yttrium manganese indium oxide YMnInO₅ in No. 62 by r²SCAN+U → E_form -2.58 eV per atom
iron oxide Fe₂O₃ in No. 12 by r²SCAN+U → E_form -1.60 eV per atom [experiment: Fe2O3 (α, R-3c): formation enthalpy = -824.2 kJ/mol (298 K)]
lutetium copper oxide LuCuO₃ in No. 161 by r²SCAN+U → E_form -2.19 eV per atom
intermetallic CuSn₂Bi₃ in No. 147 by r²SCAN+rVV10 → E_form 0.05 eV per atom
CuAuO(SeO3) in P-1 by r²SCAN+rVV10 → E_form -0.58 eV per atom
PmTaBr8 in P-1 by r²SCAN+rVV10 → E_form -1.41 eV per atom
indium molybdenum oxide In₂MoO₃ in No. 143 by r²SCAN → E_form -1.46 eV per atom
V₂NF₃ in No. 123 by r²SCAN+U → E_form -2.14 eV per atom
molybdenum cobalt phosphide MoCoP₄ in No. 4, spin-unpolarized by r²SCAN+rVV10 → E_form -0.52 eV per atom
cadmium beryllium oxide Cd₂BeO₃ in No. 4 by r²SCAN → E_form -1.77 eV per atom
AcAs in P63/mmc by r²SCAN+rVV10 → E_form -1.58 eV per atom
YMnNi2As2 in P-3m1 by r²SCAN → E_form -0.79 eV per atom
intermetallic La₂Sc₃Ni₅ in No. 129 by r²SCAN → E_form -0.33 eV per atom
intermetallic V₄Pd₃Cu in No. 21 by r²SCAN → E_form -0.11 eV per atom
AgAu5Se3 in Imma by r²SCAN+rVV10 → E_form -0.03 eV per atom
magnesium silicide Mg₄Si in No. 114 by r²SCAN → E_form 0.08 eV per atom
Cu₂AgPO₄ in No. 1 by r²SCAN+rVV10 → E_form -1.34 eV per atom
Ce2MnSe4 in P21 by r²SCAN → E_form -1.79 eV per atom
Sb₂SiSe₇ in No. 1 by r²SCAN+rVV10 → E_form -0.27 eV per atom
uranium rhenium oxide UReO₆ in No. 148 by r²SCAN+rVV10 → E_form -2.40 eV per atom
intermetallic HfNbNi₂ in No. 129 by r²SCAN → E_form -0.19 eV per atom
Co2InAlO6 in R3, no spin by r²SCAN+U → E_form -1.87 eV per atom
Ge5OSe4 in C2 by r²SCAN+rVV10 → E_form -0.42 eV per atom
Ge₂SiP₄ in No. 62 by r²SCAN+rVV10 → E_form -0.05 eV per atom
Ba3ZrO5 in P4/nmm by r²SCAN → E_form -3.23 eV per atom
barium magnesium tin selenide BaMgSn₂Se₆ in No. 12 by r²SCAN → E_form -0.94 eV per atom
BiAcOTeS in No. 129 by vdW-DF3-opt2 → E_form -1.77 eV per atom
Cr2Al in P-3m1 by r²SCAN+rVV10 → E_form -0.15 eV per atom [experiment: Cr2Al (C11, I4/mmm): formation enthalpy = -32.7 kJ/mol, or -0.113 eV/atom]
copper aluminum oxide CuAl₃O₅ in No. 31 by r²SCAN → E_form -2.79 eV per atom
cerium titanium germanide CeTiGe₂ in No. 123 by r²SCAN → E_form -0.62 eV per atom
AlGa₂ZnMgAs₃S₂ in No. 160 by HSE06 → E_form -0.77 eV per atom
hafnium manganese antimonide Hf₅MnSb₃ in No. 193 by r²SCAN → E_form -0.42 eV per atom